Computed values

Calculations on neutral hydrogen at an interstitial site in tetragonal Al3Au4 (space group I4/mmm) (35-atom supercell, elemental reference states) with DFT-HSE06 (remark: doubtful: it includes the strain energy of another functional's geometry) yield a ΔE_f of 1.2 eV.
Calculations on tetragonal Nb5Te4 (space group I4/m) with DFT (LDA) yield an average DOS within approximately ±0.4 eV of the Fermi level of 0.648 states/eV per atom.
With vdW-DF-cx, we obtain for Ga substituting for Mg (10-fold site) in Mg4AuSn (space group R-3m) (1 in 16) (remark: doubtful: it includes the strain energy of another functional's geometry) a substitution energy of 0.1 eV.
With DFT-PBEsol, we obtain for cadmium substituting for aluminum (site 3 of 3) in monoclinic Al5InSc6 (space group C2/m) (on 1 of 10 sublattice sites) an average DOS within approximately ±0.4 eV of the Fermi level of 0.558 states/eV per atom.
Calculations on a neutral gallium-on-bismuth antisite in orthorhombic BiGa2O8Sb (space group Cmmm) (48-atom supercell) with DFT-HSE06 (remark: doubtful) yield a computed largest spacing between adjacent energy levels near the Fermi level of 1.433 eV.
With DFT-PBEsol, we obtain for rhombohedral O12Se3W (space group R-3) an effective mass of electrons of 0.49 mₑ.
With DFT-PBEsol, we obtain for a neutral Al vacancy (site 3 of 4) in ScInAl2N4 (space group P3m1) (48-atom cell) (remark: doubtful: the moment doesn't fit the electron count, so bands are partly filled on this k-mesh) a total magnetization of the cell of 2.774 μ_B and a maximum site-projected spin moment of 0.538 μ_B.
With DFT-r2SCAN, we obtain for tetragonal Co3Hf2Zr (space group P4/mmm) (remark: doubtful; without LO-TO splitting) a highest Γ-point phonon frequency of 225 cm-1.
With r2SCAN+SOC, we obtain for trigonal MoN4Nb2Zr (space group P3m1) an average DOS within approximately ±0.4 eV of the Fermi level of 0.350 states/eV per atom.
Calculations on a neutral chromium-site vacancy in trigonal Cr3N (space group P312) (N-rich environment, 24 atoms per supercell) with r2SCAN+rVV10 (remark: doubtful: it includes the strain energy of another functional's geometry) yield a ΔE_f of 1.2 eV.
Calculations on In5CPN3 (space group Cm) with DFT-PBEsol (remark: doubtful: the cells may differ in a second way, such as a distortion that only some of them made, so their differences needn't come from the stated change) yield a volume of 15 Å³ per atom.
Calculations on O substituting for N in HfTiN2 (space group R-3m) (1 in 14) with OFR2 yield an average DOS within approximately ±0.4 eV of the Fermi level of 0.404 states/eV per atom.
With DFT-PBEsol, we obtain for selenium substituting for sulfur in hexagonal N2SZr3 (space group P6_3/mmc) (on 1 of 6 sublattice sites) a substitution energy of 1.0 eV.
Calculations on selenium substituting for bromine in cubic AgBr6Fr2La (space group Fm-3m) (on 1 of 18 sublattice sites) with optB86b-vdW yield a total magnetization of the cell of 1.001 μ_B and a maximum site-projected spin moment of 0.306 μ_B.
With DFT-r2SCAN, we obtain for nickel substituting for chromium in cubic CrMn4W (space group F-43m) (on 1 of 4 sublattice sites) a substitution energy of -0.4 eV.
Calculations on the orthorhombic CrMo4W4(010) surface (space group Fmmm) (14.0 Å slab) with DFT-HSE06 yield an average DOS within approximately ±0.2 eV of the Fermi level of 0.479 states/eV per atom.